wurtzite-structure AlN with 16.7% of its cation sites occupied by Sc, (0001) film, biaxial strain ε = -1%, one quasi-random cation arrangement in an Al₄₀Sc₈N₄₈ cell
functional: DFT-PBEsol
remark: the same calculation in r2SCAN+rVV10 missed its lab check
ε∞ (E ⊥ c): 4.97
ε_∞ parallel to c: 5.23

bixbyite In₂O₃, Cr at the In position, charge +1, spin 1, on the In site with 6 O at a mean 2.19 Å, about C2 symmetry, nucleus: In with 6 O at 2.16 to 2.30 Å, 3.35 Å from the atom with the most spin, mean of 2 alike
functional: DFT-HSE06
C_Q(¹¹⁵In): 198 MHz
asymmetry parameter η: 0.29
Voronoi atomic spin population ρ: 0.004 electrons
net s-electron spin within the atom's projector augmented-wave sphere: 0.003 electrons
site-projected net spin of p character (PAW sphere): 0.002 electrons

amorphous In-Ga-Zn oxide (In:Ga:Zn = 2:1:1), O atom (bonded to 2 In and 1 Ga; 3.49 Å from the defect) at an O vacancy holding one H (charge -1; as H on metal; the missing O was bonded to 2 In and 2 Zn; nearest metals Zn at 1.5 Å, Zn at 2.1 Å, In at 2.5 Å, In at 2.5 Å and In at 2.9 Å)
functional: LAK on r2SCAN geometries
remark: such values missed their lab check; a learned potential made the glass; it may ionize in a larger cell; metals trap two of the electrons, and in HSE06 such forms are almost never as stable as charge +1; includes a lasting rearrangement of the glass
NQCC C_Q for ¹⁷O: 4.49 MHz

aqueous reaction H3PO4 + Hf(NH2)3(NHHf(NH2)3) → Hf(NH2)4 + P(O)(OH)2(OHf(NH2)3), undissociated species, c = 1 mol/L, pure H2O as implicit solvent only
functional: LC-ωPBE-D3(BJ)/SMD//B3LYP-D4
remark: checked against only a few measurements
change in Gibbs energy on reaction at 25 °C: -153.5 kJ/mol

an isolated pair of neutral Nb and Hg atoms, lowest electronic state found, relative to the separate atoms
functional: scalar-relativistic Hartree-Fock
remark: not checked against measurements
interatomic potential at 2.4 Å: 1.547 eV
interatomic potential at 2.6 Å: 0.727 eV
interatomic potential at 2.8 Å: 0.326 eV

3C-SiC, Zn at the C position, defect density 1e20 cm-3, +1 charge state, 3 unpaired spins, electron-phonon scattering not included
functional: r2SCAN + T-matrix and Boltzmann transport
remark: this method missed its lab check on dopants that give free carriers; leaves out scattering by the defect's spin or reorientation; may not be converged in the phonon mesh
κ_lat at room temperature with the defects modeled as pure mass disorder: 253 W/m-K

one adsorbed Ir atom on the bare (100) surface of TiN, unreacted on the surface
functional: r2SCAN+rVV10
remark: this method missed its lab check
energy released on adsorbing a free atom from vacuum (positive if exothermic): 4.67 eV

monoclinic (P21/c) ZrO2 with Sr on 3.12% of the cation sites and compensating vacancies on 1.56% of the O sites, stress-free, one quasi-random Zr31SrO63 cell
functional: DFT (LDA)
remark: not checked against measurements
smallest pseudocubic lattice constant: 5.096 Å
middle pseudocubic lattice parameter: 5.194 Å
length of the longest pseudocubic cell edge: 5.253 Å

SiH₂Br on the Si-terminated (111) surface of C54-phase TiSi₂
functional: RPBE//rev-vdW-DF2
remark: the same calculation in rev-vdW-DF2 missed its lab check
E_f [SiH₄(g)/HBr(g)/H₂(g) reference]: -0.76 eV

rutile-structured TiO₂ with Ti-site Ge substitution (2 in 8 f.u.), one quasi-random cell, stress-free, space group Imm2, the ideal rutile cell's axes a ≤ b, single domain at 0 K and fixed strain
functional: DFT (LDA)
remark: the same calculation in r2SCAN+rVV10 missed its lab check; functionals disagree on whether it's polar; undoped rutile TiO2 comes out much too soft
dielectric constant along b between fields of ±1 MV/cm: 151
induced dielectric polarization P_ind (E ∥ b, 1 MV/cm): 13.26 μC/cm2
stored energy density ∫E dP from 0 to 1 MV/cm along b: 5.15 J/cm³

hydroxylated monoclinic ZrO₂(1̄11) facet bearing 4.5 bridging OH groups per square nanometer, reaction [C4H9S]* + Ru(EtCp)2 → EtCp* + [C4H9S]Ru(EtCp)* (Ru(EtCp)2 = bis(ethylcyclopentadienyl)ruthenium) at a full inhibitor layer of butanethiol (bound by BuSH + OH* → C4H9S* + H2O; 3.0 per nm²), less one molecule per cell,, 1.33 nm² supercell, gas pressure 10 Pa
functional: transition-state theory on optB88-vdW//r2SCAN+rVV10
remark: not checked against measurements; from a constrained structure, not a true saddle; the product can fall back, so it assumes a further step that takes 1 s; the separated products may be too high; with estimated vibrations
log10 of the net turnover frequency in s⁻¹ at 150 °C, neglecting competing reactions: -20.2
log10 of the net turnover frequency in s⁻¹ at 250 °C, neglecting competing reactions: -18.6
log10 of the net turnover frequency in s⁻¹ at 350 °C, neglecting competing reactions: -18.0

gas-phase dissociation SiMe2(nBu) → SiMe(nBu) + CH3
functional: r2SCAN-D4//ωB97X-D3(BJ)
remark: not checked against measurements
BDE at 0 K: 2.81 eV